At the r2SCAN+rVV10 level, Er2RhSi2B (112) (Fddd) shows a surface energy of 1.58 J/m².